Computed values

crystal & symmetry & case & theory & defect formation energy [eV] \\
\hline
CdPb$_{2}$Se$_{4}$Sn & P2/m & neutral antisite tin on the cadmium sublattice, 32-atom simulation cell, with respect to the elemental phases & LDA & 0.1 \\